{"compound": "AgCu₇O₄", "space_group": "C2/m, No. 12", "system": "ε_biax = +4.5% in the (001) plane", "method": "PBE", "mean atomic volume [A^3/atom]": 13.9}
{"compound": "Mo2S3Se", "space_group": "P3m1", "system": "-0.5% uniaxial strain along [11-20]", "method": "GFN1-xTB (tight binding)", "remark": "doubtful: it relaxed to a cell whose proportions differ from the given one's by over 8%", "mean atomic volume [A^3/atom]": 18.4}
{"compound": "Cr₃Fe₃Sn₂", "space_group": "P6̄m2, No. 187", "system": "uniaxial [0001] strain of -1%", "method": "PET-OMat-S (machine-learned potential)", "mean atomic volume [A^3/atom]": 14.0}
{"compound": "TaNbO₅", "space_group": "Pm, No. 6", "system": "uniaxial [001] strain of +2%", "method": "optB88-vdW", "mean atomic volume [A^3/atom]": 14.2}